[PET-OMAD-S (machine-learned potential)] WMo₂Si₆ (C222), neutral missing W atom, 36-atom cell, from the pure elements: defect formation enthalpy ΔHf = 2.68 eV
[DFT (LDA)] YGa₂ (P6/mmm), neutral missing Y atom, 24-atom cell, Y-rich (remark: doubtful: it includes the strain energy of another functional's geometry): defect formation enthalpy ΔHf = 4.07 eV
[PBE+D3(BJ)] WCrS₂Se₂ (P3m1), neutral Cr-on-W antisite defect, 24-atom cell, from the pure elements: defect formation enthalpy ΔHf = 0.37 eV
[optB88-vdW] NbWMo₂S₈ (Pmm2), neutral S-on-Mo antisite defect (site 1 of 2), 24-atom cell, from the pure elements (remark: doubtful: it includes the strain energy of another functional's geometry): defect formation enthalpy ΔHf = 5.84 eV
[DFT-PBEsol] CaPd₂P₂ (I4/mmm), neutral missing Pd atom, 25-atom cell, from the pure elements: defect formation enthalpy ΔHf = 1.01 eV
[SevenNet-0 (machine-learned potential)] HfTaNbC₃ (Imm2), neutral missing Ta atom, 30-atom cell, from the pure elements: defect formation enthalpy ΔHf = 4.37 eV
[DFT-PBEsol] MgZn₃S₄ (P3m1), neutral missing S atom (site 1 of 4), under +1% of biaxial strain in the (0001) plane, 32-atom cell, from the pure elements: defect formation enthalpy ΔHf = 3.78 eV
[optB86b-vdW] SnSi7 (P-4m2), neutral Sn-on-Si antisite (site 2 of 4), 32-atom cell, Si-rich (remark: doubtful: it includes the strain energy of another functional's geometry): defect formation enthalpy ΔHf = -0.23 eV
[SCAN] ScAl3O6 (P-3m1), neutral Sc vacancy, 40-atom cell, from the pure elements (remark: doubtful: it includes the strain energy of another functional's geometry): defect formation enthalpy ΔHf = 14.24 eV
[MS2] NaMnSb (P4/nmm), neutral Mn vacancy, 24-atom cell, from the pure elements (remark: doubtful: it includes the strain energy of another functional's geometry): defect formation enthalpy ΔHf = 1.36 eV
[DFT-PBEsol] SnCuPF (P4/mmm), neutral missing Cu atom, 32-atom cell, from the pure elements (remark: doubtful: it includes the strain energy of another functional's geometry): defect formation enthalpy ΔHf = -0.19 eV
[DFT-PBE] SnSi₃ (R3m), neutral missing Si atom (next to 3 Si and 1 Sn), 28-atom cell, Sn-rich (remark: doubtful: it includes the strain energy of another functional's geometry): defect formation enthalpy ΔHf = 1.22 eV
[DFT-r2SCAN] Sc3GaAlN5 (Cm), neutral N vacancy (next to 1 Al and 5 Sc), 30-atom cell, from the pure elements: defect formation enthalpy ΔHf = 4.31 eV
[DFT-PBE] Na2MgSiO4 (Pc), neutral O vacancy (site 2 of 4), 32-atom cell, from the pure elements: defect formation enthalpy ΔHf = 5.91 eV
[DFT-r2SCAN] Ba₂SrTi₃O₉ (Pm), neutral missing O atom (site 1 of 9), 30-atom cell, from the pure elements: defect formation enthalpy ΔHf = 5.88 eV
[MACE-MPA-0 (machine-learned potential)] SnTe₂ (I4₁/amd), neutral missing Te atom, 24-atom cell, Sn-rich: defect formation enthalpy ΔHf = 0.03 eV
[DFT-PBEsol] Bi₂InSbTe₆, neutral Sb-on-Bi antisite defect (site 1 of 2) in a sheet, 20-atom cell, from the pure elements: defect formation enthalpy ΔHf = 0.21 eV
[DFT-r2SCAN] Ru₃Al (Fm-3m), neutral missing Al atom, 32-atom cell, Al-rich (remark: doubtful: it includes the strain energy of another functional's geometry): defect formation enthalpy ΔHf = 2.67 eV
[DFT-PBE] Mg₂SSe (R-3m), neutral interstitial Mg, 28-atom cell, from the pure elements: defect formation enthalpy ΔHf = 4.04 eV
[DFT-r2SCAN] Hf₄CN₃ (I4/mmm), neutral missing N atom (site 1 of 2), 32-atom cell, from the pure elements: defect formation enthalpy ΔHf = 4.15 eV
[DFT-r2SCAN] Ga₂AlPAs₂ (P3m1), neutral Al-on-As antisite defect (next to 3 Al and 1 Ga), 24-atom cell, from the pure elements (remark: doubtful: it includes the strain energy of another functional's geometry): defect formation enthalpy ΔHf = 3.37 eV
[AM05] LiAl (I4₁/amd), neutral missing Al atom, under -0.75% of biaxial strain in the (001) plane, 32-atom cell, Al-rich: defect formation enthalpy ΔHf = 0.93 eV
[DFT-r2SCAN] beta-MoB, neutral missing Mo atom, 28-atom cell, Mo-rich (remark: doubtful: it includes the strain energy of another functional's geometry): defect formation enthalpy ΔHf = 2.09 eV
[SevenNet-0 (machine-learned potential)] WMoSeTe₃ (P3m1), neutral Se-on-Mo antisite defect, 24-atom cell, from the pure elements (remark: doubtful: it includes the strain energy of another functional's geometry): defect formation enthalpy ΔHf = 3.02 eV
[DFT-PBEsol] Hf₃ZrMoWN₆ (R3), neutral missing Mo atom, 48-atom cell, from the pure elements (remark: doubtful: the cell's symmetry or starting geometry may have kept it from a lower structure): defect formation enthalpy ΔHf = 0.87 eV
[PET-OMat-S (machine-learned potential)] zuktamrurite (FeP₂), neutral P-on-Fe antisite defect, 24-atom cell, P-rich: defect formation enthalpy ΔHf = 1.72 eV
[DFT-PBE] HfSnGe₂O₈ (C2), neutral missing Ge atom (site 1 of 2), 24-atom cell, from the pure elements (remark: doubtful: it includes the strain energy of another functional's geometry): defect formation enthalpy ΔHf = 9.83 eV
[PBE+D3] Ba₄ICl₇ (Pm), neutral H in an interstitial position, 24-atom cell, from the pure elements (remark: doubtful: it includes the strain energy of another functional's geometry): defect formation enthalpy ΔHf = 2.34 eV
[SevenNet-0 (machine-learned potential)] Ti3CN2 (P-3m1), neutral C vacancy, 48-atom cell, from the pure elements: defect formation enthalpy ΔHf = 1.20 eV
[DFT-PBEsol] PtNi₃Si₄ (Pm), neutral Si-on-Ni antisite defect (site 3 of 3), 32-atom cell, from the pure elements: defect formation enthalpy ΔHf = 2.83 eV
[rSCAN] TiO₂-II (Pbcn), neutral missing Ti atom, 24-atom cell, O-rich (remark: doubtful: it includes the strain energy of another functional's geometry): defect formation enthalpy ΔHf = 6.21 eV
[DFT-r2SCAN] layered LiTiO₂ (R-3m), neutral missing O atom, 28-atom cell, from the pure elements: defect formation enthalpy ΔHf = 6.07 eV